{"formula": "Zr_Al in NiAl(110) (top surface layer, Al/Ni-terminated)", "xc": "RPBE on rescaled rev-vdW-DF2 geometries", "remark": "the same calculation in rev-vdW-DF2 missed its lab check on pure metals", "substitutional formation energy E_form (Zr supplied by solid zirconium, Al removed to solid aluminum) [eV]": 0.21, "energy of segregation from the corresponding site 4.2 Å deep to this site (negative if favorable) [eV]": -0.78}
{"formula": "hydroxylated monoclinic ZrO2(-111), with 4.5 bridging OH per nm²", "case": "band of the Zr-O stretch of O bonded to Hf and Zr (mixed with the antisymmetric Zr-O stretch of O bonded to Hf and three Zr; one mode per cell) at the reacting site after the step O-HfCl3* + H2O → O-HfCl2(OH)* + HCl (earlier: HfCl4 binds at O-H and loses Cl as HCl), 1.3 nm² cell", "xc": "r²SCAN+rVV10", "remark": "the product may have lower forms", "mean length of the bonds involved in the stretch [angstrom]": 1.994, "interatomic force constant along the bond axis, from the Cartesian Hessian [eV/Å²]": 12.1}
{"formula": "surface reaction BH2OC(CH3)(CHC(CH3)(O))_ads → acac_ads + BH2_ads on Mo(321)", "case": "acac: acetylacetonate", "xc": "r²SCAN+rVV10//rev-vdW-DF2", "remark": "the same calculation in rev-vdW-DF2 missed its lab check; a lower, chelated state may have been missed", "forward barrier E_a,fwd, referenced to the adsorbed reactant [eV]": 0.47}
{"formula": "Si-N bond breaking by H2O (NH3-assisted, aqueous, Si3N4 cluster model Si(NHSiH3)2(NH2)-NH2)", "case": "1 M etchant, 3 more waters treated explicitly, associative channel", "xc": "r²SCAN-D4/SMD//B3LYP-D4", "remark": "this method missed its lab check; in ωB97M-V/SMD it lies below a neighboring minimum, so is no barrier from that side", "G(TS2, 2 H transfers) − G(separated reactants) at 25 °C [kJ mol⁻¹]": 45.0, "Gibbs free energy of TS3 (Si-N bond cleavage) relative to the separated reactants at 25 °C [kJ mol⁻¹]": 1.5}
{"formula": "amorphous Ga-Zn mixed oxide with a molar Ga-to-Zn ratio of 1:5", "case": "Zn atom (bonded to 4 O; 2.59 Å from the defect) at an O vacancy with one H 2.1 Å away (charge -1; as H on metal; the missing O was bonded to 1 Ga and 2 Zn; the metals nearest to the vacant site are Ga at 1.4 Å, Zn at 1.7 Å, Zn at 1.7 Å, Zn at 2.9 Å and Ga at 3.2 Å)", "xc": "LAK on r²SCAN geometries", "remark": "such values missed their lab check; a learned potential made the glass; metals trap two of the electrons, and in HSE06 such forms are almost never as stable as charge +1", "⁶⁷Zn quadrupolar coupling constant C_Q [MHz]": -17.2}
{"formula": "Ni2Si (dinickel silicide)", "sg": "Pnma, #62", "case": "molybdenum interstitial migration, c > a > b", "xc": "r²SCAN", "Q_B(Mo, TS) from Bader charge analysis [e]": 0.40, "Mo magnetic moment at the saddle point [μ_B]": 0, "transition-state relaxation volume [Å^3]": 27.9, "minimum Mo-Ni distance at the transition state [angstrom]": 2.25, "minimum Mo-Si distance at the transition state [angstrom]": 2.29}
{"formula": "hexagonal gallium nitride", "case": "complex formed by a nitrogen interstitial and a substitutional silicon impurity at the gallium site (N_i–Si_Ga), charge +1, Cs symmetry, local vibrational mode: the 11th highest of 11, in a phonon gap", "xc": "r²SCAN", "remark": "its lab check passed, but had no case like this", "harmonic wavenumber [1/cm]": 377, "harmonic wavenumber after ¹⁴N → ¹⁵N isotopic substitution at the defect N atom [1/cm]": 376, "harmonic LVM frequency ω with ³⁰Si instead of ²⁸Si as the defect Si atom [1/cm]": 375}
{"formula": "aqueous Al-As scission with HCl as the etching species (AlCl2(H2O)-AsH2 cluster for AlAs)", "case": "via initial addition of the incoming ligand to the metal, 1 M etchant as a preformed complex, 3 added explicit waters", "xc": "r²SCAN-D4/SMD//B3LYP-D4", "remark": "this method missed its lab check; includes the metal's uptake of water; the metal may hold too few waters", "free energy of the pre-reaction complex with respect to the isolated reactants at 25 °C [kJ mol⁻¹]": 0.5, "relative Gibbs free energy of transition state 1 (H transfer, 25 °C, separated reactants = 0) [kJ mol⁻¹]": 10.1, "ΔG(INT1) relative to the separated reactants, bond intact and no new ligand but water on the metal, 25 °C [kJ mol⁻¹]": -77.1, "ΔG of TS2 vs. separated reactants (Al–Cl formation, 25 °C) [kJ mol⁻¹]": -27.5, "free energy of intermediate 2, with the bond unbroken and a new non-aqua ligand on the metal centre, relative to the isolated reactants at 25 °C [kJ mol⁻¹]": -54.8, "ΔG_PC relative to isolated reactants (T = 25 °C) [kJ mol⁻¹]": -82.8}
{"formula": "hydroxylated monoclinic HfO2(-111), with 2.3 terminal OH, 2.3 bridging OH and 2.3 H2O per nm²", "case": "one impact of a neutral 25 eV Ar atom, incident along the normal, aimed at a point 0.1 Å from the highest Hf atom, on a line that passes 1.78 Å from O 1.0 Å below the top and 0.10 Å from Hf 2.1 Å below the top, slab at 0 K, depths below the host's highest atom, negative above it", "xc": "r²SCAN molecular dynamics", "remark": "the total energy wasn't well conserved; one trajectory, not a mean", "E_kin of the slab at 39.8 fs [eV]": 11.66, "E_kin of the slab at 48.8 fs [eV]": 11.05, "E_kin of the slab at 57.8 fs [eV]": 10.01, "E_kin of the slab at 66.8 fs [eV]": 9.10, "E_kin of the slab at 107.3 fs [eV]": 4.58, "E_kin of the slab at 512.3 fs [eV]": 4.84}
{"formula": "interstitial Y in amorphous TiN", "case": "largest interstitial voids as initial sites, relaxed, arithmetic mean over sites", "xc": "RPBE on r²SCAN geometries", "remark": "the same calculation in r2SCAN missed its lab check; a learned potential made the glass; an estimate, as the glass settled further at some sites; single hops understate the barrier to diffusion", "insertion energy at the transition state of the easiest hop, with respect to bulk Y [eV]": 1.81}
{"formula": "oxidative attack of aqueous H2O2, accompanied by the F⁻ ion, on the Ge–Si bond of the SiGe model cluster Ge(SiH3)3-SiH3", "case": "3 further explicit waters, etchant at 1 mol/L, its parts already together, a second alternative to the lowest path found, multistep oxidation", "xc": "LC-ωPBE-D3(BJ)/SMD//B3LYP-D4", "remark": "this method missed its lab check; ωB97M-V's barriers for Ge and SiGe are far above those from measured etch rates", "overall free-energy barrier ΔG‡ (25 °C, largest climb from the reactants or any earlier minimum) [kJ mol⁻¹]": 113.7}
{"formula": "bare Pd(111)", "case": "ordered monolayer of the carboxylic acid C11H5F17O2 (R-COOH → RCOO* + ½ H2, R = 1H,1H,2H,2H-perfluorodecyl), 2.54 molecules per nm², 1 per cell", "xc": "rev-vdW-DF2", "remark": "r2SCAN+rVV10's magnetism here may be an artefact; without spin, though the layer may be magnetic", "number of gauche dihedrals in the tail chains [per cell]": 1, "average number of bonds formed with the substrate [per molecule]": 2, "mean bond length between adsorbate O and surface Pd [angstrom]": 2.10}
{"formula": "Ni2Al3", "sg": "P-3m1", "case": "Cr migration by the vacancy mechanism, on Ni's site, paired with a vacancy of Ni, rich limits set by the pure elements or spontaneous vacancies, ignoring other compounds", "xc": "PBEsol on r²SCAN geometries", "remark": "the same calculation in r2SCAN missed its lab check; an upper bound; diffusion in real samples may be far faster", "activation energy for diffusion including vacancy formation in the nickel-rich limit [eV]": 4.06, "activation energy for diffusion including vacancy formation in the aluminum-rich limit [eV]": 2.50}
{"formula": "RhSi (rhodium silicide)", "sg": "Pnma, #62", "case": "vacancy-mediated silver diffusion, at a Rh lattice site with a paired Rh vacancy, cell axes ordered b < a < c", "xc": "r²SCAN", "remark": "not checked against measurements; an upper bound; activation energies built on it missed their lab check", "migration barrier E_m (∥ [010]) [eV]": 3.18, "upper-bound migration barrier for diffusion in the (001) plane [eV]": 3.32, "upper-bound activation energy for migration in three dimensions [eV]": 3.40, "maximum saddle-point energy of the dopant-moving jumps, with the lowest dopant–vacancy pair as zero [eV]": 2.36}
{"formula": "otherwise bare GaSb(110)", "case": "reaction Ga(CH3)2* → GaCH3* + CH3* (decomposition of an adsorbed fragment; the group's CH3 moves to a surface Ga atom that is three or more bonds from its site, and its Ga atom bonds to a surface Sb atom that is two bonds from its site) at two bonded surface atoms (Ga-CH3 and Sb-Ga(CH3)2), 1.58 nm² slab cell", "xc": "r²SCAN+rVV10", "q_Bader of the reacting Sb atom at the TS [e]": -0.37, "q_Bader of the reacting C atom at the TS [e]": -0.39}
{"formula": "Si-for-Ge substitution in suspended single-layer GeSe with puckered (phosphorene-like) structure", "xc": "r²SCAN+rVV10 + spin-orbit coupling", "remark": "one charge is never the lowest in HSE06 (negative U); such values missed their lab check", "(0/1-) acceptor level above the valence band [eV]": 1.87, "(0/1-) acceptor level below the conduction band [eV]": -0.30, "CTL (0/-1) w.r.t. vacuum [eV]": -3.10}